Simulation summary

Hf$_{3}$ZrO$_{8}$ [P1] | DFT (PBEsol) | conduction-band effective mass: 1.85 m_e
In$_{2}$PAs [P1] | RPBE (remark: doubtful: the gap is so narrow that the bands may be inverted) | conduction-band effective mass: 0.02 m_e
SnGe3SSe3 [R3m] | rev-vdW-DF2 | conduction-band effective mass: 0.18 m_e
Mg$_{4}$ZnO$_{5}$ [C2/m] | WC | conduction-band effective mass: 0.32 m_e
In$_{2}$Ga$_{3}$AlAs$_{3}$P$_{3}$ [P1] | DFT (PBE) | conduction-band effective mass: 0.05 m_e
K3NaTeSeO8 [P3m1] | r2SCAN meta-GGA | conduction-band effective mass: 0.66 m_e
Rb$_{2}$KF$_{3}$ [C2/c] | DFT-LDA | conduction-band effective mass: 0.48 m_e
HfZrGe$_{2}$O$_{8}$ [P422] | revTPSS (remark: doubtful) | conduction-band effective mass: 1.29 m_e
In$_{2}$Al$_{3}$Ga$_{3}$As$_{8}$ [C2] | vdW-DF-C09 | conduction-band effective mass: 0.05 m_e
BaSrTiSnO$_{6}$ [Pmm2] | RPBE (remark: doubtful) | conduction-band effective mass: 2.98 m_e
Mg$_{6}$Se$_{2}$STe$_{3}$ [P-62m] | DFT (PBE) | conduction-band effective mass: 0.32 m_e
Pd3P2S8 [P-3m1] | PBE+D3(BJ) | conduction-band effective mass: 1.08 m_e
Sb2S3 [R-3m], sheet, 3 layers | SCAN | conduction-band effective mass: 0.16 m_e
Hf2ZrS4Se2 [C2/m] | vdW-DF-cx (remark: doubtful) | conduction-band effective mass: 0.57 m_e
In$_{3}$Al$_{3}$SbP$_{2}$As$_{3}$ [P31m] | DFT (PBEsol) | conduction-band effective mass: 0.07 m_e
In$_{3}$Al$_{2}$As$_{4}$Sb [P1] | DFT (PBEsol) (remark: doubtful: the gap is so narrow that the bands may be inverted) | conduction-band effective mass: 0.03 m_e
SnSSe [Cm], sheet, 1 monolayer | vdW-DF (remark: doubtful) | conduction-band effective mass: 0.36 m_e
rhombohedral boron nitride, sheet, thickness of 5 layers | DFT-LDA | conduction-band effective mass: 0.48 m_e
CdHgZnTe$_{3}$ [Imm2] | GLLB-SC | conduction-band effective mass: 0.04 m_e
SnGeSi$_{8}$C$_{10}$ [Pm] | mBJ | conduction-band effective mass: 0.37 m_e
I$_{3}$ClF$_{12}$ [Cm] | DFT-LDA (remark: doubtful) | conduction-band effective mass: 3.43 m_e
Hg$_{3}$AsSe$_{3}$SI [P6$_{3}$mc], sheet, 1 monolayer | r2SCAN+D3(BJ) | conduction-band effective mass: 0.43 m_e
ZnSiN2 [P3m1] | DFT (PBE) | conduction-band effective mass: 0.24 m_e
ScAlO$_{3}$ (scandium aluminate) [R3c] | DFT (PBE) (remark: doubtful) | conduction-band effective mass: 2.78 m_e
2H-WTe2 [P63/mmc], sheet, 3 layers | rVV10 (remark: doubtful) | conduction-band effective mass: 0.48 m_e
Sc$_{2}$AlInN$_{4}$ [Pmmm] | DFT-LDA | conduction-band effective mass: 0.26 m_e
HfZrGeSiO8 [I-4] | DFT (PBE) (remark: doubtful) | conduction-band effective mass: 1.54 m_e
β-gallium(II) sulfide [P6$_{3}$/mmc], sheet, thickness of 4 layers | r2SCAN+D3(BJ)-ATM | conduction-band effective mass: 0.50 m_e
Li$_{4}$TaNb$_{3}$O$_{12}$ [R3] | optB88-vdW (remark: doubtful) | conduction-band effective mass: 1.29 m_e
ScLaBiFeO$_{6}$ [R3] | DFT (PBEsol) (remark: not the ground state; doubtful) | conduction-band effective mass: 2.79 m_e
Mg$_{2}$BiSb$_{3}$O$_{12}$ [Cmm2] | r2SCAN+D3(BJ) | conduction-band effective mass: 0.31 m_e
Sc$_{2}$In$_{2}$AlN$_{5}$ [Imm2] | DFT-LDA (remark: doubtful) | conduction-band effective mass: 0.19 m_e